We ran DD-r²SCANH on TiO<sub>2</sub> (space group Pnma, No. 62) and found that its calculated E<sub>g</sub> is 5.9 eV. In the lab, TiO2 (phase not stated) shows a band gap of 3.0 eV (298 K).